surface reaction CH3OH_ads → CH3O_ads + H_ads on Mo(110) with 7.1 × 10¹⁴ cm⁻² of preadsorbed CO, 1.12 nm² cell | rev-vdW-DF2 (remark: this method missed its lab check on clean surfaces' barriers; the barrier may be too high, as the path starts above the reactants' lowest state; any barrier to entering the layer is left out) | transition-state energy referenced to the vapor-phase reactant: -0.61 eV